{"formula": "TaV2Si6", "sg": "C222, orthorhombic", "xc": "PBEsol", "bulk modulus [GPa]": 189}